DFT results

Formula & Space group & Method & C11 [GPa] & C12 [GPa] & C13 [GPa] & C33 [GPa] & C44 [GPa] & C14 [GPa] \\
\hline
CaLaPd2Cu2 intermetallic & P-3m1 & r2SCAN & 128 & 88.6 & 47.1 & 73.0 & 26.6 & -0.2 \\